Simulation summary

formula & symmetry & case & method & remark & D(E) averaged from about 0.2 eV below to about 0.2 eV above E$_{F}$ [states/eV per atom] \\
\hline
rhombohedral FeNi & R$\bar{3}$m, no. 166 & (11$\bar{2}$0) surface, film 3.7 angstroms in thickness & PBEsol & doubtful & 1.219 \\